Computed values

ZnGaInO<sub>4</sub> (space group P2/m, No. 10), V<sub>Zn</sub>, no cation disorder, net spin moment per supercell 1 μB in charge state -1 and 0 μB in charge state -2; DD-r²SCAN + one-dimensional multiphonon theory with HSE06 coupling (remark: one charge is never the lowest (negative U); the carrier changes its orbital on the way; such values missed their lab check badly, and real capture can be far faster); direct multiphonon capture cross-section at 300 K (electron capture at charge -1): 3e-19 cm²
monoclinic HfO<sub>2</sub>, Ag<sub>Hf</sub>, total magnetic moment 1 μB for q = 0 and 0 μB for q = -1; r²SCAN + one-dimensional multiphonon theory with HSE06 coupling (remark: one charge is never the lowest (negative U); the host also self-traps holes; from an extrapolated curve; other routes probably dominate; such values missed their lab check badly, and real capture can be far faster); direct multiphonon capture cross-section at 300 K (hole capture at charge -1): 5.5e-16 cm²
4H-SiC, F<sub>C</sub>, cubic-like C lattice site (k), N↑ − N↓ = 0 at charge +3 and 1 at charge +2 (moments in μB), local-minimum but not lowest-energy structure at charge +3; DD-r²SCAN + one-dimensional multiphonon theory with HSE06 coupling (remark: one charge is never the lowest (negative U); the repulsion is overstated; such values missed their lab check badly, and real capture can be far faster); direct multiphonon capture cross-section at 300 K (hole capture at charge +2): 2.7e-21 cm²
monoclinic Ga<sub>2</sub>O<sub>3</sub>, N<sub>i</sub>, spin-polarized, total moment 2 μB at charge state +1 and 1 μB at charge state 0, not the lowest-energy structure but a metastable one at charge state +1; r²SCAN + one-dimensional multiphonon theory with HSE06 coupling (remark: the host also self-traps holes; from an extrapolated curve; such values missed their lab check badly, and real capture can be far faster); direct multiphonon capture cross-section at 300 K (hole capture at charge 0): 1.1e-15 cm²
wurtzite GaN (space group P6<sub>3</sub>mc, No. 186), Mo<sub>i</sub>, spin-polarized, total moment 2 μB at charge state +4 and 3 μB at charge state +3, not the lowest-energy structure but a metastable one at charge state +4; DD-r²SCAN + one-dimensional multiphonon theory with HSE06 coupling (remark: the repulsion is overstated; such values missed their lab check badly, and real capture can be far faster); direct multiphonon capture cross-section at 300 K (hole capture at charge +3): 3.4e-22 cm²
alpha-quartz SiO<sub>2</sub> (space group P3<sub>2</sub>21, No. 154), F<sub>O</sub>, spin-polarized, total moment 1 μB at charge state 0 and 0 μB at charge state -1, not the lowest-energy structure but a metastable one at charge state 0; HSE06 + one-dimensional multiphonon theory (remark: one charge is never the lowest (negative U); it has rearranged away from the named sites; one vibration describes it poorly; near or past the s-wave limit, so it only shows fast capture; such values missed their lab check badly, and real capture can be far faster); direct multiphonon capture cross-section at 300 K (electron capture at charge 0): 4.6e-13 cm²; direct multiphonon capture cross-section at 150 K (electron capture at charge 0): 6.5e-13 cm²; direct multiphonon capture cross-section at 450 K (electron capture at charge 0): 3.7e-13 cm²; direct multiphonon capture coefficient at 300 K (electron capture at charge 0): 7.7e-06 cm³/s; activation energy of the capture cross-section near 300 K (electron capture at charge 0): -0.01 eV
diamond cubic Si (space group Fd-3m, No. 227), Re<sub>i</sub>, total magnetic moment 0 μB for q = +1 and 1 μB for q = 0; HISS + one-dimensional multiphonon theory with HSE06 coupling (remark: from an extrapolated curve; other routes probably dominate; such values missed their lab check badly, and real capture can be far faster); direct multiphonon capture cross-section at 300 K (electron capture at charge +1): 1.5e-23 cm²
C (space group Fd-3m, No. 227), Ga<sub>C</sub>, total magnetic moment 1 μB for q = 0 and 0 μB for q = -1; HISS + one-dimensional multiphonon theory with HSE06 coupling (remark: from an extrapolated curve; other routes probably dominate; such values missed their lab check badly, and real capture can be far faster); direct multiphonon capture cross-section at 300 K (hole capture at charge -1): 5e-17 cm²
α-Al<sub>2</sub>O<sub>3</sub>, P<sub>Al</sub>, total magnetic moment 1 μB for q = -1 and 0 μB for q = -2; HSE06 + one-dimensional multiphonon theory (remark: such values missed their lab check badly, and real capture can be far faster); direct multiphonon capture cross-section at 300 K (electron capture at charge -1): 3.9e-18 cm²; direct multiphonon capture cross-section at 150 K (electron capture at charge -1): 1e-18 cm²; direct multiphonon capture cross-section at 450 K (electron capture at charge -1): 7e-18 cm²; direct multiphonon capture coefficient at 300 K (electron capture at charge -1): 7.3e-11 cm³/s; activation energy of the capture cross-section near 300 K (electron capture at charge -1): 0.04 eV
beta-Si3N4 (space group P63/m), Nb on Si's site, net spin 0 μB at charge -3 and 1 μB at charge -4, in a metastable form at charge -3; r²SCAN + one-dimensional multiphonon theory with HSE06 coupling (remark: one charge is never the lowest (negative U); an unsure charge correction; the repulsion is overstated; such values missed their lab check badly, and real capture can be far faster); direct multiphonon capture cross-section at 300 K (electron capture at charge -3): 4.1e-23 cm²
monoclinic ZrO2 (space group P21/c), Re on Zr's site, net spin 3 μB at charge 0 and 2 μB at charge -1; r²SCAN + one-dimensional multiphonon theory with HSE06 coupling (remark: from an extrapolated curve; near or past the s-wave limit, so it only shows fast capture; such values missed their lab check badly, and real capture can be far faster); direct multiphonon capture cross-section at 300 K (electron capture at charge 0): 6.2e-15 cm²
sinoite (Si<sub>2</sub>N<sub>2</sub>O), Zn<sub>Si</sub>, total magnetic moment 1 μB for q = -1 and 0 μB for q = -2; HISS + one-dimensional multiphonon theory with HSE06 coupling (remark: from an extrapolated curve; other routes probably dominate; such values missed their lab check badly, and real capture can be far faster); direct multiphonon capture cross-section at 300 K (hole capture at charge -2): 6.1e-16 cm²
zinc-blende SiGe, Ni<sub>Si</sub>, ordered alloy, total magnetic moment 1 μB for q = -1 and 2 μB for q = -2; HISS + one-dimensional multiphonon theory with HSE06 coupling (remark: the spin is unsure; the carrier changes its orbital on the way; other routes probably dominate; such values missed their lab check badly, and real capture can be far faster); direct multiphonon capture cross-section at 300 K (electron capture at charge -1): 4.6e-24 cm²
zinc-blende GaAs, Cr<sub>Ga</sub>, total magnetic moment 2 μB for q = +1 and 3 μB for q = 0; HISS + one-dimensional multiphonon theory with HSE06 coupling (remark: may be a broken-symmetry spin state; such values missed their lab check badly, and real capture can be far faster); direct multiphonon capture cross-section at 300 K (hole capture at charge 0): 3.2e-15 cm²
rock-salt MgO, P<sub>O</sub>, total magnetic moment 0 μB for q = +5 and 1 μB for q = +4; r²SCAN + one-dimensional multiphonon theory with HSE06 coupling (remark: it has rearranged away from the named sites; one charge is never the lowest (negative U); an unsure charge correction; the carrier changes its orbital on the way; one vibration describes it poorly; from an extrapolated curve; other routes probably dominate; depends on where the coupling is taken; such values missed their lab check badly, and real capture can be far faster); direct multiphonon capture cross-section at 300 K (electron capture at charge +5): 2.2e-22 cm²
diamond-cubic Ge (space group Fd-3m), Cu on Ge's site, net spin 1 μB at charge -2 and 0 μB at charge -3; HISS + one-dimensional multiphonon theory with HSE06 coupling (remark: such values missed their lab check badly, and real capture can be far faster); direct multiphonon capture cross-section at 300 K (electron capture at charge -2): 2.1e-19 cm²